r2SCAN with HSE06 band edges predicts that an antimony atom occupying a tin lattice site in SnSrF₆ (Fm-3m) (optimal growth conditions for forming the defect) has a formation energy (EF = Eg/2) of -0.21 eV. r2SCAN with HSE06 band edges predicts that a barium interstitial in pseudowollastonite-type BaGeO₃ (optimal growth conditions for forming the defect) (remark: further charges may be stable) has a formation energy (EF = Eg/2) of 0.19 eV. r2SCAN+rVV10 with HSE06 band edges gives a cadmium interstitial in ZnCdSe₂ (P-4m2) (optimal growth conditions for forming the defect) (remark: further charges may be stable) a formation energy (EF = Eg/2) of 0.98 eV. r2SCAN with HSE06 band edges gives Pb on Bi's site in BiVO4 (Pbcn) (in the growth that favours it most) a formation energy (EF = Eg/2) of 0.34 eV. r2SCAN with HSE06 band edges predicts that antisite aluminum on the niobium sublattice in NbAlSr₄O₈ (P2₁/c) (optimal growth conditions for forming the defect) (remark: further charges may be stable) has a formation energy (EF = Eg/2) of 0.23 eV. r2SCAN with HSE06 band edges predicts that a fluorine atom occupying an oxygen lattice site in Ga₂Ba₄O₇ (P2₁/c) (4e site at (0.01, 0.66, 0.18), most favorable growth conditions for the defect) has a formation energy (EF = Eg/2) of 0.25 eV. r2SCAN with HSE06 band edges gives a lanthanum atom occupying a barium lattice site in Ba₂Si₃O₈ (P2₁/c) (4e site at (0.08, 0.23, 0.11), most favorable growth conditions for the defect) (remark: further charges may be stable) a formation energy (EF = Eg/2) of -0.47 eV. r2SCAN with HSE06 band edges predicts that a lanthanum atom occupying a barium lattice site in Ba₂GeO₄ (P2₁/c) (4e site at (0.04, -0.0, 0.3), most favorable growth conditions for the defect) has a formation energy (EF = Eg/2) of -0.34 eV. r2SCAN with HSE06 band edges predicts that an aluminum interstitial defect in cubic Sc₂O₃ (optimal growth conditions for forming the defect) has a formation energy (EF = Eg/2) of 0.23 eV. r2SCAN with HSE06 band edges predicts that a barium interstitial in barium tetragermanate-type BaSi₄O₉ (P321) (optimal growth conditions for forming the defect) (remark: further charges may be stable) has a formation energy (EF = Eg/2) of 3.08 eV. r2SCAN with HSE06 band edges gives a niobium atom occupying a zirconium lattice site in Zr₃GeO₈ (I-42m) (2a position (0, 0, 0), optimal growth conditions for forming this defect) a formation energy (EF = Eg/2) of 0.22 eV. r2SCAN with HSE06 band edges predicts that a boron interstitial in cristobalite-type BAsO₄ (optimal growth conditions for forming the defect) (remark: further charges may be stable) has a formation energy (EF = Eg/2) of 3.07 eV. r2SCAN with HSE06 band edges predicts that a cobalt atom occupying an aluminum lattice site in Al₄SiO₈ (C2/m) (4i site at (0.24, 0, 0.64), under the growth conditions most favorable for the defect) has a formation energy (EF = Eg/2) of 0.41 eV. r2SCAN with HSE06 band edges gives a silicon atom occupying an aluminum lattice site in AlYF₆ (Fm-3m) (optimal growth conditions for forming the defect) a formation energy (EF = Eg/2) of -1.01 eV. r2SCAN+rVV10 with HSE06 band edges gives a manganese atom occupying a gallium lattice site in Ga₄HgAs₄Se (R3m) (3a position (0, 0, 0.8), optimal growth conditions for forming this defect) a formation energy (EF = Eg/2) of 1.11 eV. r2SCAN with HSE06 band edges predicts that a hydrogen interstitial defect in Bi₂Ba₂O₅ (P2₁/c) (optimal growth conditions for forming the defect) has a formation energy (EF = Eg/2) of 0.01 eV. r2SCAN with HSE06 band edges predicts that Al on Ge's site in Na2Ga2GeO6 (C2/m) (in the growth that favours it most) (remark: further charges may be stable) has a formation energy (EF = Eg/2) of 0.64 eV. r2SCAN with HSE06 band edges predicts that antisite dysprosium on the niobium sublattice in double perovskite NbDySr₂O₆ (optimal growth conditions for forming the defect) (remark: further charges may be stable) has a formation energy (EF = Eg/2) of 0.94 eV. r2SCAN with HSE06 band edges predicts that a manganese atom occupying a tantalum lattice site in Ta₃NaO₈ (Ibam) (8j position, fractional coordinates 0.24, 0.26, 0, at the defect's most favourable allowed chemical potentials) has a formation energy (EF = Eg/2) of 1.54 eV. r2SCAN with HSE06 band edges predicts that Mn on Sc's site in delafossite AgScO2 (R-3m) (in equilibrium with the phases into which the crystal would decompose) has a formation energy (EF = Eg/2) of 0.86 eV. r2SCAN with HSE06 band edges predicts that interstitial Ba in NiAs-type BaO (P63/mmc) (in the growth that favours it most) (remark: further charges may be stable) has a formation energy (EF = Eg/2) of 2.42 eV. r2SCAN with HSE06 band edges gives a fluorine atom occupying an oxygen lattice site in Sn₂TiO₄ (P4₂/mbc) (8h site at (0.1, 0.62, 0), under the most favorable growth conditions for the defect) (remark: further charges may be stable) a formation energy (EF = Eg/2) of 0.14 eV. r2SCAN with HSE06 band edges predicts that a gadolinium atom occupying a calcium lattice site in Cu₂CaO₄ (I4₁/a) (atomic chemical potentials pinned by the products of host decomposition) (remark: further charges may be stable) has a formation energy (EF = Eg/2) of -0.74 eV. r2SCAN with HSE06 band edges predicts that Si on Hf's site in monoclinic HfO2 (P21/c) (in the growth that favours it most) (remark: further charges may be stable) has a formation energy (EF = Eg/2) of 2.82 eV. r2SCAN with HSE06 band edges gives an aluminum atom occupying a titanium lattice site in Ti₂ZrPb₃O₉ (Pmm2) (optimal growth conditions for forming the defect) (remark: further charges may be stable) a formation energy (EF = Eg/2) of 0.17 eV. r2SCAN with HSE06 band edges gives antisite aluminum on the silicon sublattice in cordierite (Al₄Mg₂Si₅O₁₈) (4a position (0, 0, 0.25), optimal growth conditions for forming this defect) (remark: further charges may be stable) a formation energy (EF = Eg/2) of 0.74 eV. r2SCAN with HSE06 band edges gives a manganese atom occupying a zinc lattice site in K₂Zn(H₂P₂O₇)₂·2H₂O (P-1) (optimal growth conditions for forming the defect) a formation energy (EF = Eg/2) of 0.18 eV. r2SCAN with HSE06 band edges predicts that antisite titanium on the hafnium sublattice in TiHfBa₂O₆ (P4mm) (optimal growth conditions for forming the defect) has a formation energy (EF = Eg/2) of 0.12 eV. r2SCAN with HSE06 band edges predicts that Mo on W's site in WO3 (Pbcn) (in the growth that favours it most) has a formation energy (EF = Eg/2) of 0.08 eV. r2SCAN with HSE06 band edges gives Al on Hf's site in Hf3SiO8 (I-42m) (site 4d at 0 0.5 0.25, in the growth that favours it most) a formation energy (EF = Eg/2) of -0.23 eV. r2SCAN with HSE06 band edges predicts that a tantalum interstitial in Ta₃Bi₇O₁₈ (P1) (optimal growth conditions for forming the defect) has a formation energy (EF = Eg/2) of 1.68 eV. r2SCAN with HSE06 band edges gives a selenium vacancy in Tb₃ONSe₂ (C2/m) (4i site at (0.37, 0, 0.53), under the growth conditions most favorable for the defect) (remark: further charges may be stable) a formation energy (EF = Eg/2) of 0.91 eV.